Within HSE06-D3(BJ)//r2SCAN+rVV10, the reaction In(CH3)3(g) → In(CH3)2* + CH3* (dissociative adsorption; the two halves go to the two atoms of one dimer) at whichever two nearby dimer atoms give the lowest path (bare Si and bare Si) on clean 2×1-reconstructed Si(001) (2.36 nm² supercell) (remark: not checked against measurements) is found to have an E(pre-reaction complex) − E(surface) − E(gas-phase reactant) of -0.75 eV, an energy of reaction from isolated reactants to product of -3.26 eV and a reaction energy (from the separated reactants to the product, at the best site found) of -3.41 eV. The etch step (*CH2)2(*O)SiF + H(g) → (*CH2)(*O)SiHF + *CH2• (H• breaking the Si-C back bond, from the Si side; CH2 in place of two of the site's O neighbours) on α-cristobalite SiO2(101) with 4.9 single Si-OH groups per nm² (1.63 nm² surface cell) was studied in ωB97M-V//r2SCAN+rVV10 with a CCSD(T) cluster correction (remark: not checked against measurements), where its E_ads of the reactant prior to reaction (more negative = stronger binding) equals 0.01 eV and its E(product) − E(separated reactants) equals 0.17 eV.